Calculated properties

Task: estimate the DFT-PBEsol result for LaAg2AlIn [No. 123] (superlattice with 2/2 periodicity).
Answer: density of states within about 0.4 eV of the Fermi level 0.634 states/eV per atom

Q: What does DFT-r2SCAN give for Mg2CoRhGa3 [No. 10] (superlattice with 2/2 periodicity)?
A: The density is 6.274 g/cm³, the mean distance to the nearest neighbour is 2.492 Å, the lattice constant b is 3.749 Å, the lattice constant c is 9.284 Å, the mean distance from Co to its 10 nearest neighbours is 2.589 Å and the mean distance from Rh to its 10 nearest neighbours is 2.675 Å.